- [Ru(NCS)(H2O)5]²⁺ complex in water, octahedral, doublet, ligand bound by 1 N; ligand, in any protonation state: thiocyanate: ωB97M-V/SMD//B3LYP-D4 with no outer waters Wiberg bond order from Ru to the ligand's N 0.65, lowest Wiberg bond order from Ru to water 0.31, highest Wiberg bond order from Ru to water 0.39